Calculated properties

(101) tetragonal Hf₃Si₂ surface (P4/mbm), 8.0 Å thick film
functional: rev-vdW-DF2
density of states within about 0.2 eV of the Fermi level: 0.781 states/eV per atom

FePt5 (P4/mmm)
functional: TM
density of states within about 0.2 eV of the Fermi level: 1.290 states/eV per atom
spin polarisation near the Fermi level: 2.76 %
largest spin moment on one atom: 3.013 μB